Simulation summary

crystal	symmetry	theory	remark	result
LaRuRh2B	P4/mmm	PBEsol	-	stiffness matrix element C33 355.3 GPa; stiffness matrix element C44 76.98 GPa; Drude plasma energy ħω_p averaged over directions 4.610 eV; free-carrier plasma energy in the ab plane 4.351 eV; Drude ħω_p (c-axis component) 5.089 eV; orientation-averaged ρλ product 10.72 10⁻¹⁶ Ω m²
NbS3TeW	#156	HSE06+D3(BJ)	-	stiffness matrix element C33 102.2 GPa; stiffness matrix element C44 18.73 GPa; ν (Hill average) 0.240
CaGa2TiO6	R3	PBEsol	-	stiffness matrix element C33 251.7 GPa; stiffness matrix element C44 58.45 GPa; ν (Hill average) 0.333; longitudinal wave speed c_L in a polycrystal 7.216 km/s; v_t (polycrystal) 3.613 km/s; elastic Debye temperature θ_D 548.2 K
Cd2PbSSeTe	#107	PBEsol	-	stiffness matrix element C33 101.3 GPa; stiffness matrix element C44 17.87 GPa; ν (Hill average) 0.322; longitudinal wave speed c_L in a polycrystal 3.514 km/s; v_t (polycrystal) 1.800 km/s; elastic Debye temperature θ_D 205.4 K
AuCd	R-3m	r2SCAN	-	stiffness matrix element C33 170.1 GPa; stiffness matrix element C44 24.88 GPa; ν (Hill average) 0.433; longitudinal wave speed c_L in a polycrystal 2.954 km/s; v_t (polycrystal) 1.013 km/s; elastic Debye temperature θ_D 128.7 K
magnesium mercury telluride Mg2Hg3Te5	#119	PBEsol	-	stiffness matrix element C33 47.56 GPa; stiffness matrix element C44 17.51 GPa; ν (Hill average) 0.353; longitudinal wave speed c_L in a polycrystal 2.992 km/s; v_t (polycrystal) 1.427 km/s; elastic Debye temperature θ_D 147.5 K
TaIr5Al4	P4/mmm	PBEsol	-	stiffness matrix element C33 401.9 GPa; stiffness matrix element C44 153.8 GPa; ν (Hill average) 0.271; longitudinal wave speed c_L in a polycrystal 5.448 km/s; v_t (polycrystal) 3.055 km/s; elastic Debye temperature θ_D 422.2 K
intermetallic BaZn3In	#107	PBEsol	-	stiffness matrix element C33 58.69 GPa; stiffness matrix element C44 18.54 GPa; ν (Hill average) 0.342; longitudinal wave speed c_L in a polycrystal 3.332 km/s; v_t (polycrystal) 1.632 km/s; elastic Debye temperature θ_D 191.9 K
SnGe2C	R3m	LDA	-	stiffness matrix element C33 229.7 GPa; stiffness matrix element C44 56.15 GPa; ν (Hill average) 0.216; Vickers hardness (empirical model) 10.25 GPa; longitudinal wave speed c_L in a polycrystal 5.481 km/s; v_t (polycrystal) 3.300 km/s
In2Ni4PSbTi4	#82	PBEsol	-	stiffness matrix element C33 246.5 GPa; stiffness matrix element C44 70.89 GPa; ν (Hill average) 0.278; longitudinal wave speed c_L in a polycrystal 5.880 km/s; v_t (polycrystal) 3.263 km/s; elastic Debye temperature θ_D 429.9 K
AsSiTe2Ti2	#115	rVV10	-	stiffness matrix element C33 48.24 GPa; stiffness matrix element C44 16.07 GPa; ν (Hill average) 0.244
intermetallic Hf6MoWCo4	#139	PBEsol	-	stiffness matrix element C33 284.9 GPa; stiffness matrix element C44 54.58 GPa; ν (Hill average) 0.346; longitudinal wave speed c_L in a polycrystal 4.339 km/s; v_t (polycrystal) 2.104 km/s; elastic Debye temperature θ_D 279.3 K
Nb3W3AlSn	R3	PBEsol	-	stiffness matrix element C33 321.7 GPa; stiffness matrix element C44 123.0 GPa; ν (Hill average) 0.296; longitudinal wave speed c_L in a polycrystal 5.401 km/s; v_t (polycrystal) 2.908 km/s; elastic Debye temperature θ_D 378.4 K
silver magnesium aluminum selenide AgMg2AlSe4	#121	PBEsol	-	stiffness matrix element C33 63.53 GPa; stiffness matrix element C44 22.06 GPa; ν (Hill average) 0.363; longitudinal wave speed c_L in a polycrystal 4.263 km/s; v_t (polycrystal) 1.979 km/s; elastic Debye temperature θ_D 226.7 K
intermetallic Ta2W2Mo	#107	PBEsol	-	stiffness matrix element C33 440.2 GPa; stiffness matrix element C44 99.06 GPa; Drude plasma energy ħω_p averaged over directions 7.207 eV; free-carrier plasma energy in the ab plane 7.529 eV; Drude ħω_p (c-axis component) 6.516 eV; orientation-averaged ρλ product 8.190 10⁻¹⁶ Ω m²
AgCu2InSe4	I-42m	PBEsol	-	stiffness matrix element C33 78.11 GPa; stiffness matrix element C44 16.81 GPa; ν (Hill average) 0.419
intermetallic Ru2Ni3Ag	#123	r2SCAN	-	stiffness matrix element C33 270.0 GPa; stiffness matrix element C44 116.5 GPa; ν (Hill average) 0.307; longitudinal wave speed c_L in a polycrystal 5.669 km/s; v_t (polycrystal) 2.994 km/s; elastic Debye temperature θ_D 428.2 K
ClHN2Sr4	#166	PBEsol	-	stiffness matrix element C33 74.89 GPa; stiffness matrix element C44 27.78 GPa; ν (Hill average) 0.230; longitudinal wave speed c_L in a polycrystal 4.665 km/s; v_t (polycrystal) 2.761 km/s; elastic Debye temperature θ_D 331.4 K
intermetallic Ti2Sn	#194	r2SCAN	-	stiffness matrix element C33 264.7 GPa; stiffness matrix element C44 56.63 GPa; ν (Hill average) 0.270; longitudinal wave speed c_L in a polycrystal 5.702 km/s; v_t (polycrystal) 3.199 km/s; elastic Debye temperature θ_D 403.0 K
barium cobalt zinc nitride Ba2CoZnN	#123	HSE06	-	stiffness matrix element C33 234.9 GPa; stiffness matrix element C44 20.06 GPa; ν (Hill average) 0.283; longitudinal wave speed c_L in a polycrystal 3.986 km/s; v_t (polycrystal) 2.192 km/s; elastic Debye temperature θ_D 253.4 K
yttrium gallium nitride YGaN2	#156	PBEsol	-	stiffness matrix element C33 180.8 GPa; stiffness matrix element C44 29.98 GPa; ν (Hill average) 0.368; longitudinal wave speed c_L in a polycrystal 5.801 km/s; v_t (polycrystal) 2.652 km/s; elastic Debye temperature θ_D 364.1 K
scandium antimonide Sc3Sb2	#166	PBEsol	-	stiffness matrix element C33 115.9 GPa; stiffness matrix element C44 38.98 GPa; ν (Hill average) 0.277; longitudinal wave speed c_L in a polycrystal 4.462 km/s; v_t (polycrystal) 2.477 km/s; elastic Debye temperature θ_D 281.5 K
Al3PTe2	#139	HSE06	doubtful: it relaxed to a cell whose proportions differ from the given one's by over 8%	stiffness matrix element C33 13.83 GPa; stiffness matrix element C44 6.65 GPa; ν (Hill average) 0.221
strontium calcium palladium silicide SrCaPd2Si2	#99	HSE06	-	stiffness matrix element C33 76.43 GPa; stiffness matrix element C44 34.73 GPa; ν (Hill average) 0.263; longitudinal wave speed c_L in a polycrystal 4.461 km/s; v_t (polycrystal) 2.531 km/s; elastic Debye temperature θ_D 299.4 K